Mg_Ga-H_i in zinc-blende gallium(III) phosphide in F-43m (charge -1, spin 1/2, about Cs symmetry, nucleus: P with 4 Ga at 2.35 to 2.37 Å, 2.37 Å from the atom with the most spin) was studied in PBEsol on HSE06 geometries (remark: this charge is never the stable one; the isotropic part lacks core polarization; in a test radical the isotropic part was over 25% off the all-electron value), where its ³¹P Fermi contact hyperfine constant equals 160 MHz and its b(³¹P) (A∥ = a + 2b) equals 14.4 MHz.